Calculated properties

| formula | system | functional | remark | initial-state In 1s binding-energy shift (relative to its element's mean in the defect-free film) [eV] | initial-state In 1s binding-energy shift (relative to the same atom without the defect) [eV] |
|---|---|---|---|---|---|
| amorphous In-Zn oxide (In:Zn = 1:5) | In atom (bonded to 5 O; 3.96 Å from the defect) at interstitial H (charge +1; as a hydroxyl; nearest metals Zn at 2.4 Å, Zn at 2.5 Å, Zn at 2.5 Å, Zn at 2.6 Å and Zn at 2.7 Å) | DFT (r2SCAN) | not checked against measurements; a learned potential made the glass; includes a lasting rearrangement of the glass; without the cell's charged background, about 0.2 eV higher per unit of positive charge; with the core hole its sign may differ | 0.27 | 0.08 |
| amorphous ternary oxide containing indium and gallium in a mole ratio of 1 to 1 | In atom (with a share of the trapped electrons; neighbours O at 2.08, 2.11 and 2.26 Å; nearest metal Ga at 2.65 Å; 3.22 Å from the defect) at interstitial H (charge -1; as a hydroxyl; nearest metals Ga at 2.5 Å, Ga at 2.5 Å, Ga at 2.5 Å, In at 2.5 Å and Ga at 3.1 Å) | DFT (r2SCAN) | not checked against measurements; a learned potential made the glass; metals trap two of the electrons, and in HSE06 such forms are almost never as stable as charge +1; includes a lasting rearrangement of the glass; without the cell's charged background, about 0.2 eV higher per unit of positive charge; with the core hole its sign may differ | 0.14 | 0.37 |
| low-density a-InGaZnO4 model with ρ = 5.24 g·cm⁻³ | In atom (bonded to 5 O; 2.75 Å from the defect) at interstitial H (charge +1; as a hydroxyl; nearest metals Zn at 2.5 Å, Zn at 2.6 Å, Zn at 2.6 Å, In at 2.7 Å and In at 3.2 Å) | DFT (r2SCAN) | not checked against measurements; a learned potential made the glass; includes a lasting rearrangement of the glass; without the cell's charged background, about 0.2 eV higher per unit of positive charge; with the core hole its sign may differ | 0.10 | 0.25 |
| non-crystalline In–Ga–Zn oxide with [In]:[Ga]:[Zn] = 4:2:3 | In atom (bonded to 5 O; 3.40 Å from the defect) at interstitial H (charge -1; as a hydroxyl; nearest metals Ga at 2.2 Å, Zn at 2.2 Å, Ga at 2.5 Å, Zn at 2.6 Å and In at 3.1 Å) | DFT (r2SCAN) | not checked against measurements; a learned potential made the glass; metals trap two of the electrons, and in HSE06 such forms are almost never as stable as charge +1; includes a lasting rearrangement of the glass; without the cell's charged background, about 0.2 eV higher per unit of positive charge; with the core hole its sign may differ | 0.12 | -0.12 |
| amorphous In-Ga-Zn oxide (In:Ga:Zn = 10:1:1) | In atom (bonded to 6 O; 2.56 Å from the defect) at interstitial H (charge +1; as a hydroxyl; nearest metals Zn at 2.2 Å, In at 2.6 Å, In at 2.7 Å, In at 2.8 Å and In at 2.9 Å) | DFT (r2SCAN) | not checked against measurements; a learned potential made the glass; without the cell's charged background, about 0.2 eV higher per unit of positive charge; with the core hole its sign may differ | 0.10 | 0.14 |
| non-crystalline In–Ga–Zn oxide with [In]:[Ga]:[Zn] = 3:1:2 | In atom (bonded to 5 O; 2.89 Å from the defect) at interstitial H (charge -1; as a hydroxyl; nearest metals Ga at 2.4 Å, In at 2.6 Å, Zn at 2.7 Å, In at 2.7 Å and In at 2.9 Å) | DFT (r2SCAN) | not checked against measurements; a learned potential made the glass; metals trap two of the electrons, and in HSE06 such forms are almost never as stable as charge +1; includes a lasting rearrangement of the glass; without the cell's charged background, about 0.2 eV higher per unit of positive charge; with the core hole its sign may differ | -0.33 | 0.06 |
| non-crystalline In–Ga–Zn oxide with [In]:[Ga]:[Zn] = 1:1:2 | In atom (bonded to 5 O and 1 H; to 5 O without the defect; 2.06 Å from the defect) at an O vacancy holding one H (charge -1; as H on metal; the missing O was bonded to 1 In, 1 Ga and 2 Zn; nearest metals Zn at 2.0 Å, Ga at 2.0 Å, In at 2.1 Å, Zn at 2.3 Å and Zn at 3.4 Å) | DFT (r2SCAN) | not checked against measurements; a learned potential made the glass; it may ionize in a larger cell; metals trap two of the electrons, and in HSE06 such forms are almost never as stable as charge +1; without the cell's charged background, about 0.2 eV higher per unit of positive charge; with the core hole its sign may differ | 0.20 | 0.14 |
| amorphous In-Zn oxide (In:Zn = 5:1) | In atom (bonded to 6 O; to 5 O without the defect; 3.43 Å from the defect) at interstitial H (charge -1; as H on metal; nearest metals In at 1.9 Å, In at 2.0 Å, In at 2.7 Å, In at 2.9 Å and In at 3.4 Å) | DFT (r2SCAN) | not checked against measurements; a learned potential made the glass; usually not the lowest form at this charge; includes a lasting rearrangement of the glass; without the cell's charged background, about 0.2 eV higher per unit of positive charge; with the core hole its sign may differ | -0.18 | -0.20 |